r2SCAN meta-GGA gives AgAl (R-3m) a density ρ of 6.817 g/cm^3, an average nearest-neighbor distance of 2.791 Å, a unit cell dimension a of 2.920 Å, a c of 13.34 Å and an average Ag-site bond length (6 nearest neighbors) of 2.791 Å.